Formula  System  Method  Remark  Modification-induced vacuum level shift, measured against the potential deep inside the slab [eV]
(101) surface of α-cristobalite SiO2 with 4.9 single silanols per nm², after replacing 1.2 OH per nm² with Cl  cell area 1.63 nm²  rev-vdW-DF2//r2SCAN+rVV10  -  0.16
Ge(100)-(2×1) with singly H-capped dimer atoms and 1.6 O/nm² adsorbed  cell area 1.28 nm²  HSE06//r2SCAN+rVV10  a rebuilt layer, which a real surface needn't reach; r2SCAN+rVV10 missed its lab check on level shifts  0.08
4H-SiC(0001), with one H on each top Si atom, after replacing 3.1 H per nm² by Cl  0.98 nm² cell  RPBE//r2SCAN+rVV10  on the hexagonally stacked one of this polytype's two terraces; r2SCAN+rVV10 missed its lab check on level shifts  0.39
initially bare tetragonal SrTiO3(001), SrO-ended, after replacing 7.4 O per nm² by S  cell area 1.21 nm²  rev-vdW-DF2//r2SCAN+rVV10  a rebuilt layer, which a real surface needn't reach  2.70